| crystal | case | functional | remark | energy with respect to 0.5 BaTiO₃ + 0.5 NdAlO₃ in their perovskite phases [meV per formula unit] |
|---|---|---|---|---|
| perovskite BaTiO3 with 4 Nd for Ba and 4 Al for Ti in 8 formula units | one quasi-random cell, stress-free | PBEsol | not checked against measurements | 226.1 |